## planar-constrained hexagonal h-GaN with 8.33% of the cations replaced by Zn and 8.33% by Sn, 0 GPa, Ga<sub>40</sub>Zn<sub>4</sub>Sn<sub>4</sub>N<sub>48</sub> quasirandom supercell, single configuration
HSE06 on r2SCAN+rVV10 geometries results
remark: not checked against measurements
VBO vs. wurtzite phase, anion-site alignment: 0.27 eV
CBM offset from the wurtzite phase with alignment at the anions: 0.11 eV

## Se-doped layered hexagonal ZnO, held flat, with Se on 4.17% of anion sites, Zn<sub>48</sub>O<sub>46</sub>Se<sub>2</sub> supercell, zero stress
HSE06 on r2SCAN+rVV10 geometries results
remark: not checked against measurements
VBO vs. wurtzite phase, anion-site alignment: 0.13 eV
CBM offset from the wurtzite phase with alignment at the anions: 0.03 eV

## NaCl-type AlN with 8.33% Sr and 8.33% Hf substitution on the cation sublattice, 0 GPa, Al<sub>40</sub>Sr<sub>4</sub>Hf<sub>4</sub>N<sub>48</sub> quasirandom supercell, single configuration
HSE06 on r2SCAN+rVV10 geometries results
remark: not checked against measurements
VBO vs. wurtzite phase, anion-site alignment: 0.05 eV
CBM offset from the wurtzite phase with alignment at the anions: 0.08 eV

## planar-constrained hexagonal h-GaN with 8.33% of the cations replaced by Be and 8.33% by Ti, 0 GPa, Ga<sub>40</sub>Be<sub>4</sub>Ti<sub>4</sub>N<sub>48</sub> quasirandom supercell, single configuration
HSE06 on r2SCAN+rVV10 geometries results
remark: not checked against measurements
VBO vs. wurtzite phase, anion-site alignment: 0.49 eV
CBM offset from the wurtzite phase with alignment at the anions: 0.35 eV

## zinc blende Al0.75Sc0.25N with Mg on 8.33% of the cation sites and Si on 8.33% of the cation sites, stress-free, one quasi-random Al28Sc12Si4Mg4N48 cell
HSE06 on r2SCAN+rVV10 geometries results
remark: not checked against measurements
VBO vs. wurtzite phase, anion-site alignment: 0.03 eV
CBM offset from the wurtzite phase with alignment at the anions: -0.46 eV

## planar-constrained hexagonal h-GaN with 37.5% of the cations replaced by Mg and 12.5% by W, 0 GPa, Ga<sub>24</sub>Mg<sub>18</sub>W<sub>6</sub>N<sub>48</sub> quasirandom supercell, single configuration
HSE06 on r2SCAN+rVV10 geometries results
remark: not checked against measurements; an electronic state is unsure
VBO vs. wurtzite phase, anion-site alignment: -0.16 eV
CBM offset from the wurtzite phase with alignment at the anions: -0.31 eV

## planar-constrained hexagonal h-AlN with 8.33% of the cations replaced by Li and 8.33% by P, 0 GPa, Al<sub>40</sub>Li<sub>4</sub>P<sub>4</sub>N<sub>48</sub> quasirandom supercell, single configuration
HSE06 on r2SCAN+rVV10 geometries results
remark: not checked against measurements
VBO vs. wurtzite phase, anion-site alignment: 0.07 eV
CBM offset from the wurtzite phase with alignment at the anions: 0.44 eV

## planar-constrained hexagonal h-ZnO with 8.33% of the cations replaced by Li and 8.33% by Sc, 0 GPa, Zn<sub>40</sub>Li<sub>4</sub>Sc<sub>4</sub>O<sub>48</sub> quasirandom supercell, single configuration
HSE06 on r2SCAN+rVV10 geometries results
remark: not checked against measurements
VBO vs. wurtzite phase, anion-site alignment: 0.08 eV
CBM offset from the wurtzite phase with alignment at the anions: 0.04 eV